At the HSE06 on r2SCAN geometries level, substitutional Si_(1−x)Mg_x (Fd-3m, x = 3.12%, [Mg] = 1.5×10²¹ cm⁻³) (periodically doped with neutral impurities, r2SCAN cell parameters from before doping, excluding SOC) (remark: not checked against measurements; its carriers are neither clearly free nor bound) shows a shift of the conduction band edge on doping (aligned at the host's cores) of 0.126 eV, a spectral weight kept by the conduction band edge of 93 % and a share of the conduction band edge on Mg of 1.3 %.